one-shot HSE06 on r2SCAN+rVV10 orbitals and geometries gives a polar o-phase (Pca21) ZrO2 (001) film with 6 layers of metal ions and vacuum on both sides (polar c axis, 1 × 2 in-plane cell, 2 OH⁻/H⁺ pairs (OH⁻ added to the positive face, H⁺ to the negative face), Al_Zr and F_O co-doping at 1 and 1 per 53 Å² cell, dopants at the negative face in its outermost cation layer) (remark: not checked against measurements) a solution energy (taking up corundum and HF and giving off monoclinic ZrO2 and H2O) of -1.349 eV per Al.